Calculated properties

B2 RhY (space group Pm-3m); PBEsol+DMFT; long-time d-shell moment in the paramagnet (maximum over sites) 0.061 μ_B; largest instantaneous d-electron local moment 1.175 μ_B; mass enhancement m*/m 1.084